Crystal, System, Method, Remark, Result
amorphous SiO2 with a surface OH concentration of 4.1 per nm², "reaction O-H* + Si(OMe)4 → O-Si(OMe)3* + MeOH (first ligand exchange), 1.45 nm² supercell", ωB97M-V//r²SCAN+rVV10, r2SCAN+rVV10 missed its lab check on barriers; a higher saddle may lie on the way; one patch of a glass that a learned potential made, "surface reaction barrier from the adsorbed reactant, E_act 1.48 eV; TS energy vs. separated reactants 0.19 eV; reverse barrier height with respect to the products in their adsorbed state 1.10 eV"
Cl-covered Si(110), "reaction H(g) + Cl* → HCl(g) (abstraction by a radical) at a surface Si atom, 1.25 nm² cell", rev-vdW-DF2//r²SCAN+rVV10, r2SCAN+rVV10 missed its lab check on barriers; includes the strain of a crowded layer, "surface reaction barrier from the adsorbed reactant, E_act 0.07 eV; TS energy vs. separated reactants -0.01 eV; reverse barrier height with respect to the products in their adsorbed state 1.29 eV; max(E_j − E_i) over all states i and later states j of the reaction path, including the desorbed state 0.22 eV"